First-principles data

* KRbBrI (110) surface (space group P4/mmm), film thickness 3.5 Å: GGA-PBE nearest-neighbor distance averaged over all atoms 3.538 angstrom, slab thickness between the outermost nuclei 0.000 angstrom, smallest interatomic separation 3.538 angstrom
* NaLiGa2Te4 (space group I-4), (100) surface, 6.8 Å film: GGA-PBEsol nearest-neighbor distance averaged over all atoms 2.625 angstrom, slab thickness between the outermost nuclei 6.449 angstrom, smallest interatomic separation 2.522 angstrom